Computed values

adatom-reconstructed clean Ge(111)-2×2, reaction Ga(C2H5)3(g) → Ga(C2H5)2* + C2H5* (dissociative adsorption; Ga(C2H5)2 goes to the Ge rest atom and C2H5 to the Ge adatom) at an adatom and the nearest rest atom (bare Ge and bare Ge), surface cell area 1.66 nm²
functional: RPBE//r²SCAN+rVV10
remark: r2SCAN+rVV10 missed its lab check on barriers
Ea from the adsorbed state: 0.36 eV
transition state energy with respect to the isolated reactants: 0.57 eV
reverse activation energy: 1.07 eV
overall barrier height, largest energy difference between any state and a later, higher one: 0.57 eV

α-cristobalite SiO₂(101) surface with 4.9 single silanol groups/nm², reaction O-Ge(OMe)3* + Te(SiMe3)2 → O-Ge(OMe)2(Te(SiMe3))* + SiMe3(OMe) (ligand swap with a co-reactant; following O-H* + Ge(OMe)4 → O-Ge(OMe)3* + MeOH; the grafted Ge is bonded to one O of the surface), 1.63 nm² surface cell
functional: r²SCAN+rVV10
remark: not checked against measurements; a higher saddle may lie on the way
activation energy Ea measured from the adsorbed state: 0.83 eV
ETS relative to the separated reactants: 0.01 eV
reverse energy barrier from the product state before desorption: 1.69 eV
overall Ea (max. rise from any state to a later state, incl. desorption): 0.83 eV